DFT results

Compound, Symmetry, System, Theory, Result
ordered Sn0.5Ge0.5, #166, "(0001) face, H-passivated thin film, t = 7.1 Å", DFT-PBE, EA 4.53 eV
GeNiPdSi, -, "(100) film, ~8 Å thick, indexed on the ordered crystal's axes, outermost Ge replaced by Pt", DFT-PBEsol, work function Φ 4.93 eV
AgF4KLi2, #82, -, PBE0@PBE, theoretical energy band gap 5.41 eV
O4Sn3Zn, #25, "sheet, layer count 3", HSE06@PBE, theoretical Eg^dir 1.967 eV